First-principles data

MoP in No. 187, V_Mo–O complex, O adjacent to 2 Mo and 4 P by r2SCAN -> d_min(O-Mo) 2.04 angstrom, d_min(O-P) 2.44 angstrom, off-center displacement of O from the vacancy at the nearest ideal Mo site 1.59 angstrom